Zr₂Hf₃S₂Se₈ (Cm, #8) by LDA → calculated minimum direct band gap 0.624 eV
AlInLi₂Se₄ (I4̄2m, #121), neutral point defect v(In), 40-atom supercell, referenced to the pure elements by r2SCAN+D3(BJ) (remark: doubtful: it includes the strain energy of another functional's geometry) → defect formation enthalpy ΔH_f 5.02 eV
RhTiGe, (112̄0) thin film, about 9 Å thick, orientation given in the ordered crystal's axes, with iridium in place of the outermost rhodium by PBEsol → E_vac − E_F 4.67 eV
Hf3RhAu2Al3 (P-62m), (10-10) surface, 5.8 Å film by r2SCAN → ⟨d_NN⟩ 2.562 angstrom, slab thickness between the outermost nuclei 4.348 angstrom, separation of the closest pair of atoms 2.514 angstrom
Pd₆CrMg (P4/mmm, #123), neutral point defect v(Pd) (next to 4 Cr and 8 Pd), 32-site supercell by PBEsol → electronic density of states near the Fermi level (within about 0.4 eV) 0.928 states/eV per atom, total spin moment per cell 0.000 Bohr magnetons, maximum atom-resolved spin moment 2.770 Bohr magnetons
RuPu (Pm3̄m, #221) by LDA (remark: doubtful) → net magnetization 2.12 Bohr magnetons per atom
CoTi₃ (Cmcm, #63), neutral point defect v(Ti) (14-fold site), 24-atom cell, Co-rich growth conditions by r2SCAN+rVV10 → defect formation enthalpy ΔH_f 2.64 eV
Ti3TaCoAl5 (P4mm) by PBEsol → a 2.799 angstrom, length of lattice vector c 19.11 angstrom
CrHf₂N₃ (Immm, #71), neutral point defect Bᵢ, 30-site supercell by HSE06 → electronic density of states near the Fermi level (within about 0.4 eV) 0.207 states/eV per atom, spin polarization near E_F -11.15 %, total spin moment per cell 12.5 Bohr magnetons, maximum atom-resolved spin moment 3.011 Bohr magnetons
In₃NiMg₃Ge₂ (P31m, #157), neutral point defect Ge(Mg), 27-atom supercell, referenced to the pure elements by PET-OMat-S (machine-learned potential) (remark: doubtful: it relaxed to a cell whose proportions differ from the given one's by over 8%) → defect formation enthalpy ΔH_f 0.78 eV
Nb₂CuO₆ (P1̄, #2), point defect Au(Cu), 1 of 4 replaced by PBEsol (remark: not the ground state) → maximum atom-resolved spin moment 0.461 Bohr magnetons
Pd₂Pt₇ (P3̄1m, #162), (0001) surface plane, 20.3 Å thick film by HSE06 → calculated energy band gap 0.00 eV